formula; method; remark; n-type Schottky barrier [eV]; p-type Schottky barrier [eV]
Pnma Co2Si(001) on P42/mnm Bi2MgO6(101); r2SCAN+rVV10 with HSE06 band edges; this method failed a lab check: a barrier's change between two metals on one substrate; -0.99; 2.06